1. InGaZnO4 in the amorphous phase, O atom (bonded to 3 In and 1 Zn; 2.82 Å from the defect) at an O vacancy (charge 0; the missing O was bonded to 1 In and 2 Zn; nearest metals Zn at 1.9 Å, In at 1.9 Å, Zn at 2.3 Å, Ga at 2.8 Å and Ga at 3.0 Å): r2SCAN (remark: not checked against measurements; a learned potential made the glass; with the core hole its sign may differ) initial-state O 1s binding-energy shift (relative to its element's mean in the defect-free film) -0.10 eV, initial-state O 1s binding-energy shift (relative to the same atom without the defect) 0.22 eV